Computed values

[PBEsol] cubic TiMgF6 in Fm-3m, cubic: computed bandgap energy = 4.64 eV
[r2SCAN+rVV10] cubic BiInTi6 in Pm-3, cubic: computed bandgap energy = 0.00 eV
[DD-PBE0+SOC] orthorhombic Rb3CsP2Br10 in Pmm2, orthorhombic, external pressure of 1 GPa: computed bandgap energy = 4.03 eV
[HSE12] orthorhombic Ag3Co3Ru2 in Pmm2, orthorhombic: computed bandgap energy = 0.00 eV